Computed values

Compound	Space group	Functional	E$_{vac}$ − E$_{F}$ [eV]
Ca$_{2}$Ir(211) slab	I4/mcm	DFT-r2SCAN	2.96